DFT results

## gas-phase formation of SiHI2OC(CH3)(O) and H2 from SiH2I2 and CH3C(O)OH by protonolysis
ωB97X-D3(BJ) results
Si-O bond length in the first product (bond formed by the reaction): 1.67 Å
BO_Mayer(Si–O) of the new bond in product 1: 1.16
Hirshfeld charge q(Si) in the first product: 0.32 e
interatomic distance for the second product's new H-H bond: 0.76 Å
Mayer bond order of the new H-H bond in the second product: 1.00

## the second intermediate in the aqueous cleavage of the Si-O bond of SiF3-OSn(OH)3 (a cluster model of a silicate of Sn) by water, 3 further explicit waters, in pure water, associative path; at this point: adduct
B3LYP-D4/C-PCM results
length of the Si–O bond to the leaving group: 1.634 Å

## first transition state in the aqueous cleavage of the Si-O bond of Si-OH at a corner of the cage Si4O6, whose other corners bear H (a cluster model of SiO2) by water, 3 further explicit waters, in pure water, associative path; at this point: Si-O forms
B3LYP-D4/C-PCM results
length of the Si–O bond to the leaving group: 1.622 Å
imaginary frequency magnitude: 115 cm⁻¹
incipient Si–O bond length: 2.321 Å
entering group–reaction centre–leaving group angle: 80 degrees

## the intermediate in the aqueous cleavage of the Si-O bond of Si(OSiH3)2(O⁻)-OSiH3 (a cluster model of SiO2 in an alkali) by HF, 3 further explicit waters, etchant at 1 mol/L, associative path; at this point: adduct
B3LYP-D4/C-PCM results
length of the Si–O bond to the leaving group: 1.766 Å
length of the new Si-F bond: 1.744 Å
angle θ between the newly formed bond and the bond to the leaving group (LG): 178 degrees

## transition state 3 of H3O⁺-promoted hydrolytic cleavage of the Si-O bond in the SiO2 model cluster Si(OSiH3)(OH)2-OSiH3, aqueous, 4 further explicit waters, etchant at 1 mol/L, associative path; at this point: Si-O breaks and 2 H transfers
B3LYP-D4/C-PCM results
length of the Si–O bond to the leaving group: 1.955 Å
imaginary frequency magnitude: 501 cm⁻¹

## transition state of the gas-phase ligand exchange Rh(hfac)(CO)2 + Si2H6 → RhH(CO)2 + CF3C(O)CHC(CF3)OSiH2SiH3, singlet path, step 2 of 2; hfac: hexafluoroacetylacetonate
ωB97X-D3(BJ) results
r(Si–O) for the bond made in the reaction: 1.94 Å
Mayer bond index of the Si-O bond that the reaction creates: 0.50

## the third intermediate in the aqueous cleavage of the Si-O bond of Si(OH)3-OB(OH)2 (a cluster model of borosilicate glass) by HF with H3PO4, 3 further explicit waters, etchant at 1 mol/L, its parts already together, associative path; at this point: adduct
B3LYP-D4/C-PCM results
length of the Si–O bond to the leaving group: 2.062 Å
length of the new Si-F bond: 1.661 Å
angle θ between the newly formed bond and the bond to the leaving group (LG): 178 degrees

## first transition state in the aqueous cleavage of the Si-O bond of Si(OH)3-OSi(NH2)3 (a cluster model of silicon oxynitride) by water, 3 further explicit waters, in pure water, associative path; at this point: Si-O forms
B3LYP-D4/C-PCM results
length of the Si–O bond to the leaving group: 1.627 Å
imaginary frequency magnitude: 167 cm⁻¹
incipient Si–O bond length: 2.272 Å
entering group–reaction centre–leaving group angle: 84 degrees

## second saddle point along the reaction path for Si–O bond rupture by HF in water-solvated SiF3-OSi(OH)3 (cluster model for SiO2), 2 further explicit waters, etchant at 1 mol/L, associative path; at this point: Si-O forms and H transfer
B3LYP-D4/C-PCM results
length of the Si–O bond to the leaving group: 1.724 Å
imaginary frequency magnitude: 75 cm⁻¹
incipient Si–O bond length: 3.005 Å
entering group–reaction centre–leaving group angle: 74 degrees

## third transition state for Si–O bond cleavage in Si(OSiH3)3-OH (SiO2 cluster model) by NH3 in water, 3 further explicit waters, etchant at 1 mol/L, associative path; at this point: H transfer
B3LYP-D4/C-PCM results
length of the Si–O bond to the leaving group: 1.747 Å
imaginary frequency magnitude: 417 cm⁻¹

## the intermediate in the aqueous cleavage of the Si-O bond of Si(OH)3-OB(OH)3⁻ (a cluster model of borosilicate glass) by H2PO4⁻, 3 further explicit waters, etchant at 1 mol/L, associative path; at this point: adduct
B3LYP-D4/C-PCM results
remark: continuum solvation is poor at so high a charge
length of the Si–O bond to the leaving group: 2.068 Å

## third transition state in the aqueous cleavage of the Si-O bond of Si(CH3)(OH)2-OSi(OH)3 (a cluster model of a low-k organosilicate) by HF2⁻ with NH4⁺, 3 further explicit waters, etchant at 1 mol/L, its parts already together, associative path; at this point: H transfer
B3LYP-D4/C-PCM results
length of the Si–O bond to the leaving group: 1.897 Å
imaginary frequency magnitude: 651 cm⁻¹

## the third intermediate in the aqueous cleavage of the Si-O bond of SiF3-OAl(OH)2(H2O) (a cluster model of a silicate of Al) by HF with H3O⁺, 3 further explicit waters, etchant at 1 mol/L, its parts already together, associative path; at this point: adduct
B3LYP-D4/C-PCM results
length of the Si–O bond to the leaving group: 1.814 Å